Simulation summary

At the HSE06 level, Mg7Al22O40 (space group Cm, No. 8) shows a calculated band gap of 5.60 eV.
At the HSE06 level, CaSbO2Cl (space group P21/m, No. 11) shows a calculated lowest direct bandgap of 4.90 eV.